Calculated properties

A defect pair of carbon substituting for oxygen and lanthanum substituting for aluminum (CO–LaAl) in α-Al2O3 (space group R-3c) (charge +1, spin 1/2, about C1 symmetry, nucleus: O with 3 Al at 1.82 to 2.14 Å, 2.35 Å from the atom with the most spin) was studied in HSE06 hybrid DFT (remark: this charge is never the stable one), where its isotropic ¹⁷O HFCC equals -88.7 MHz, its uniaxial hyperfine constant b of the oxygen-17 nucleus (A∥ = a + 2b) equals -20.9 MHz, its ¹⁷O NQCC equals 2.50 MHz, its nuclear quadrupole coupling asymmetry η equals 0.54, its ∫(ρ↑ − ρ↓) dV over the atom's Voronoi cell equals 0.126 electrons and its local s-channel spin population (PAW-sphere projection) equals 0.011 electrons.

Within DD-PBE0 on HSE06 geometries, Pb on Zr's site in monoclinic ZrO2 (space group P21/c) (charge +1, spin 1/2, about C1 symmetry, nucleus: O with 2 Zr at 2.08 to 2.13 Å, 1 O at 2.31 Å and 1 Pb at 2.49 Å, with the most spin) is found to have an isotropic ¹⁷O HFCC of -46.0 MHz, a uniaxial hyperfine constant b of the oxygen-17 nucleus (A∥ = a + 2b) of -84.1 MHz, a ¹⁷O NQCC of -10.2 MHz and a ∫(ρ↑ − ρ↓) dV over the atom's Voronoi cell of 0.538 electrons.

Within PBEsol on HSE06 geometries, F on O's site next to F on O's site in HfO2 (space group Pca21) (charge -1, spin 1/2, on the O site with 3 Hf at a mean 2.10 Å and the O site with 4 Hf at a mean 2.18 Å, about C1 symmetry, nucleus: O with 3 Hf at 2.02 to 2.18 Å, 2.18 Å from the atom with the most spin) (remark: this charge is never the stable one; the electron may be partly the host's own) is found to have an isotropic ¹⁷O HFCC of -10.8 MHz, a uniaxial hyperfine constant b of the oxygen-17 nucleus (A∥ = a + 2b) of -3.05 MHz, a ¹⁷O NQCC of 1.58 MHz and a ∫(ρ↑ − ρ↓) dV over the atom's Voronoi cell of 0.047 electrons.